Simulation summary

According to r2SCAN on r2SCAN+rVV10 geometries, a Hf atom (bonded to 3 N and 5 C) of intact adsorbed HfCp(NMe2)3 on bare Pd(111) (coverage 0.95 per nm²) has a ground-state QTAIM charge of Hf of 2.23 e, a Bader charge of Hf with the core hole (hole charge included) of 2.01 e and an extra electrons in the adsorbate's Bader volumes with the core hole relative to the ground state (overestimate of charge transfer) of 0.94.
At the RPBE on rescaled r2SCAN geometries level, a freestanding 0.66 nm (112) film of NbP (space group #109) (6 atomic layers, unlike faces with the top one Nb-terminated, with 3.4 N atoms/nm² adsorbed in an ordered layer on the top face, 300 K, current along [1-10]) (remark: not checked against measurements; functionals differ widely on its moments; very sensitive to the Fermi level) shows a Sharvin conductance per width GSh/W at a Fermi-level offset of -0.2 eV of 1.89 G₀/nm, a Sharvin conductance per width GSh/W at a Fermi-level offset of -0.1 eV of 1.81 G₀/nm, a Sharvin conductance per width GSh/W at a Fermi-level offset of +0.1 eV of 3.16 G₀/nm and a Sharvin conductance per width GSh/W at a Fermi-level offset of +0.2 eV of 3.23 G₀/nm.
At the r2SCAN+rVV10 level, an N atom (bonded to H and 2 C, and to Hf of the surface; donating an H bond to O) of intact adsorbed HNEt2 on monoclinic HfO2(-111) hydroxylated to 2.3 bridged and 2.3 terminal OH groups/nm² (coverage 0.76 per nm²) shows a bond distance R(N–H) of 1.03 angstrom, a bond distance R(N–C) of 1.49 angstrom, a length of the N-Hf bond to the substrate of 2.44 angstrom, a H···O distance of the donated hydrogen bond of 1.91 angstrom and a vertical distance above the highest heavy atom of the adsorbate-free surface of 0.8 angstrom.
According to ωB97X-D3(BJ), the reactant complex of the gas-phase ligand exchange HfH2F2 + BH3 → HfH3F + BH2F (singlet) has a Mayer bond order of the additional H–B bond between the two reactants of 0.69 and an overall charge on the first reactant's atoms by Hirshfeld (stockholder) partitioning of 0.14 e.
At the LAK on r2SCAN geometries level, a Ga atom (neighbours O at 1.78, 1.79 and 1.89 Å; nearest metal Zn at 2.73 Å; 1.83 Å from the defect) at an O vacancy with one H 3.8 Å away (charge 0; as H on metal; the missing O was bonded to 1 In and 2 Ga; the metals nearest to the vacant site are In at 1.5 Å, Ga at 1.8 Å, Zn at 2.3 Å, Ga at 2.8 Å and Zn at 3.7 Å) in amorphous mixed oxide of indium, gallium and zinc in the atomic proportions 1:2:1 (remark: a learned potential made the glass; this form is never the stable one in HSE06) shows a s-orbital spin population in the atom's PAW sphere of 0.025 electrons, a p component of the local spin magnetization in the PAW sphere of 0.063 electrons and a l = 2 spin population in the atom's PAW augmentation sphere of 0.017 electrons.
At the LAK on r2SCAN geometries level, Sn-doped AlSb (F-43m, 2.7×10²⁰ cm⁻³, 1.56% of Al sites substituted) (periodic array of neutral dopants, at the undoped r2SCAN+rVV10 lattice, no spin-orbit coupling) (remark: not checked against measurements) shows a Sn character of the CBM of 8.8 % and an exchange splitting of the conduction band minimum (minority minus majority spin) of -0.084 eV.
According to DD-r2SCAN, V_{C}–S_{C} in 4H-SiC (space group #186) (in its lowest form at each charge) (remark: its two charges lie on unlike sites or axes; not checked against measurements) has a charge-state transition level (0/+1) referenced to the VBM of 1.86 eV, a rate of change with pressure of ET − EV for the (+1/0) level of 5 meV/GPa and a rate of change with pressure of EC − ET for the (+1/0) level of -2 meV/GPa.
According to HISS, an O vacancy with added F near the interface of monoclinic HfO2(001) on amorphous SiO2 (2.0 Å into the amorphous SiO2 from interface 1) (remark: one site in one model; the same calculation in HSE06 missed its lab check) has a Fermi level above the monoclinic HfO2 VBM at which charge states +1 and -1 have equal formation energy of 5.59 eV.
At the rev-vdW-DF2 level, Al(CH3)2 on the Al-terminated (100) surface of NiAl shows a nearest-neighbor distance from adsorbate Al to surface Al of 2.73 angstrom, a shortest adsorbate-to-substrate C–Al bond distance of 2.13 angstrom, a largest Al-C bond length inside the adsorbate of 2.28 angstrom and a largest C-H bond length inside the adsorbate of 1.11 angstrom.
At the RPBE//rev-vdW-DF2 level, the reaction Pt(CH3)2(Cp)* → Pt(CH3)2* + (Cp)* on Pt(111) (remark: this method puts whole depositions too far uphill; an adsorbate's ring lies on the surface, and has nearly left its metal) shows a ΔEr (each adsorbed species calculated separately) of -0.53 eV.
At the r2SCAN + a Boltzmann size-effect model level, Pd3Be (space group Cmcm) ((111) top surface, current in that plane and perpendicular to [1-10], single crystal with fully diffuse surfaces) (remark: not checked against measurements; its bulk resistivity comes from a calculation that missed its lab check) shows an electrical resistivity at T = 295 K for a square cross-section interconnect line with 5 nm width of 32.6 micro-ohm cm, an electrical resistivity at T = 295 K for a square cross-section interconnect line with 10 nm width of 20.8 micro-ohm cm and an electrical resistivity at T = 295 K for a square cross-section interconnect line with 20 nm width of 14.4 micro-ohm cm.
At the rev-vdW-DF2 level, Ti(CH3)Cl3 adsorbed on Al-terminated Al3Ti(110) precovered with 10.0 Cl per nm² (1.4 nm² cell) (remark: the surface itself rearranges; an adsorbed state may be short-lived; the layer has a lower arrangement that the search missed; may include a further rebuilding of the surface) shows a sum of net atomic Bader charges over the adsorbate of 0.00 e, an adsorbate-induced work function change of -0.20 eV and an ω_max of the adsorbate (harmonic) of 3027 1/cm.
At the level of a mean-field microkinetic model on r2SCAN+rVV10//rev-vdW-DF2 (worse than guessing on published processes), thermal ALD of TiSi2 on Si-terminated C49-TiSi2(021) (axes a < c < b) from Ti(N(CH3)2)3Cp, then SiHCl3, then H2 (doses: 10 Pa for 2 s then 100 Pa for 10 s then 100 Pa for 10 s, with 5 s purges) (remark: this model missed its lab check; the model has no sink for the precursor's carbon, so any that stays limits growth; some by-products' volatility is assumed; no growth of TiSi2, with solid Si3N4 favoured; that may be false, as this functional puts deposition too far uphill) shows a net Si loading per cycle at T = 200 °C of 0.00 atoms/nm², a net Ti loading per cycle at T = 200 °C of 0.00 atoms/nm², a net Si loading per cycle at T = 300 °C of -0.027 atoms/nm², a net Ti loading per cycle at T = 300 °C of -0.013 atoms/nm², a net Si loading per cycle at T = 400 °C of -0.17 atoms/nm² and a net Ti loading per cycle at T = 400 °C of -0.084 atoms/nm².
At the r2SCAN+rVV10 level, an individual V atom on an uncovered GaN(10-10) substrate (remark: a lower site may have been missed; functionals disagree on its spin) shows a shortest interatomic distance to N at the top of the lowest hopping barrier of 1.96 angstrom, a height above the topmost atom of the clean surface at the saddle point of the lowest-barrier hop of 1.60 angstrom, a q_Bader at the saddle point of the easiest hop of 0.87 e and a magnitude of the adatom's Hirshfeld spin moment at the transition state of the lowest-barrier hop of 2.99 μB.
At the HSE06 at r2SCAN's lattice level, O_{i}–Si_{Ga} in monoclinic Ga2O3 (charge -1, at a 4-fold site of Ga, C1 symmetry, local vibrational mode: the 3rd highest of 3) (remark: its lab check passed, but had no case like this; the structure may be metastable in r2SCAN; may lie within the host's longitudinal optical band) shows a harmonic wavenumber ν̃ of 843 1/cm.
At the DFT-HSE06 level, W_{Hf}–Al_{Zr} in ZrHfO4 (space group #7) (an ordered alloy, in its lowest form at each charge) (remark: it may have changed its form; not checked against measurements) shows a change in defect formation energy at +1.5% volumetric strain under hydrostatic deformation, charge state +1, Fermi level at the VBM of 100 meV and a ΔE_form (+2% biaxial strain, (001) plane, q = +1, EF at VBM) of -77 meV.
According to DFT-PBEsol, the band of the Ru-C stretch of CH bonded to two C and Ru (2 modes per cell) at the reacting site after the step N-H* + RuCp2 → N-Ru(C5H5)* + CpH on (0001) surface of β-Si3N4 bearing 6.0 NH2 and 6.0 NH per square nanometer (1.5 nm² cell) (remark: not checked against measurements; the product may have lower forms; less sure, as it couples to atoms that were held; rough, from few k-points) has a per-cell infrared absorption intensity summed over x and y in the surface plane of 30 km/mol.
At the DFT-r2SCAN level, a substitutional fluorine impurity (F_O) in an amorphous oxide of Ga and Zn in the atomic ratio 1:1 (at an O site originally bonded to Ga at 1.85 Å, Ga at 1.89 Å, Zn at 2.12 Å, Zn at 2.25 Å) (remark: a learned potential made the glass; not checked against measurements; one site in one model) shows an energy of reaction of ½F2 with the oxygen vacancy of charge 0 to give a filled site of charge +1 (Fermi level at the bottom of the conduction band, negative if energetically favourable) of -4.46 eV and an energy of reaction of ½F2 with the oxygen vacancy of charge +2 to give a filled site of charge +1 (Fermi level at the bottom of the conduction band, negative if energetically favourable) of -4.87 eV.
At the DD-PBE0 on HSE06 geometries level, Ir_{Al} in sapphire (Al2O3) (charge -3, spin 1/2, about C1 symmetry, nucleus: O with 4 Al at 1.84 to 2.02 Å, 2.76 Å from the atom with the most spin) (remark: this charge is never the stable one) shows an isotropic ¹⁷O hyperfine constant A_iso of -77.9 MHz, an anisotropic part b of the ¹⁷O hyperfine interaction (A∥ = a_iso + 2b) of -9.32 MHz, an oxygen-17 quadrupole coupling constant (QCC) of 2.31 MHz and an atomic spin population (Voronoi partitioning) of 0.079 electrons.
According to binary-encounter-Bethe (BEB) theory on G0W0 levels//ωB97X-D3(BJ), gaseous YS (name: yttrium monosulfide) (remark: not checked against measurements) has a maximum total ionisation cross section by electron impact of 11.9 Å² and a position of the maximum in the electron ionisation cross-section of 47 eV.
According to r2SCAN+rVV10, the etch step *InF3 + *O + HF(g) + H2O(g) → *InF3-F + *O-H + H2O(g) (HF splitting its H-F bond over InF3 and O, with H2O as the proton's relay) on fluorinated cubic bixbyite In2O3(111) with F density 10.1 nm⁻² (at a site with one In that starts bonded to O at 2.09, O at 2.17, O at 2.29, F at 2.11, F at 2.16 and F at 2.24 Å, 1.78 nm² cell) (remark: a surface atom is also pulled from its site; one edge is a state of the slab's back; the surface has many forms, and lower ones may exist) has a computed thin-slab band gap including surface states after the reaction step and removal of any gaseous product of 1.55 eV.
According to DFT-PBEsol, CaTiO3 in the perovskite structure with 6 Nd and 6 Al substituting for Ca and Ti, respectively, per 8 f.u. (one quasi-random cell, stress-free, space group Pm, pseudocubic axes a ≤ b ≤ c) (remark: the same calculation in r2SCAN+rVV10 missed its lab check) has a polar soft-mode frequency ωSM along a of 186 1/cm, a soft-mode frequency along the b axis of 169 1/cm, a frequency of the soft mode polarized along c of 169 1/cm, a relative weight of the soft mode in the phonon part of the permittivity (E ∥ a) of 0.73, a soft-mode fraction of the ionic dielectric constant along b of 0.11 and a proportion of the ionic dielectric response along c arising from the soft phonon of 0.11.
At the DFT-HSE06 level, Ag_{Al} in wurtzite AlN (space group #186) (charge 0, spin 1, about C1 symmetry, nucleus: Ag with 4 N at 2.12 to 2.17 Å, part of the defect, 2.17 Å from the atom with the most spin) shows an atomic spin population (Voronoi partitioning) of 0.464 electrons, a s-orbital spin population in the atom's PAW sphere of -0.012 electrons, an integrated p spin density inside the atomic PAW sphere of 0.025 electrons, a d contribution to the site's PAW-sphere spin magnetisation of 0.410 electrons and a Nf↑ − Nf↓ in the atom's PAW sphere of 0.001 electrons.
At the HSE06 on r2SCAN geometries level, an O atom (neighbours Zn at 1.85 Å (which has 3 O), Zn at 1.93 Å (4 O), In at 2.07 Å (5 O); 3.37 Å from the defect) at an O vacancy (charge +2; the missing O was bonded to 1 Ga and 3 Zn; nearest metals Zn at 2.3 Å, Zn at 2.4 Å, Zn at 2.6 Å, Ga at 3.0 Å and Zn at 3.4 Å) in amorphous In-Ga-Zn oxide (In:Ga:Zn = 2:1:3) (remark: such values missed their lab check; a learned potential made the glass) shows an oxygen-17 quadrupolar coupling C_Q of 4.70 MHz and an electric field gradient asymmetry parameter of 0.36.